DFT results

Within r2SCAN+rVV10, a shorted capacitor of polar (Pca21) Hf0.5Zr0.5O2 (001) between Si-ended CoSi2(001) electrodes (8 cation planes thick, ordered alloy, fluorite-type CoSi2 strained to fit the film, abrupt single-domain model, polarization counted from cubic fluorite, with 1/2 O removed and 1/2 N added for each outermost cation at its top interface, polarized toward the top interface, at the interface that the polarization points toward) (remark: not checked against measurements; the electrode is strained by up to 5.1%) is found to have an areal density of O(film)–Si(electrode) contacts of 3.8 per nm², a shortest distance from a film oxygen atom to an electrode silicon atom of 1.71 Å, an average length of interfacial contacts between O atoms of the film and Si atoms of the electrode of 1.71 Å, an areal density of N(film)–Si(electrode) contacts of 3.8 per nm², a shortest distance from a film nitrogen atom to an electrode silicon atom of 1.74 Å and an average length of interfacial contacts between N atoms of the film and Si atoms of the electrode of 1.74 Å.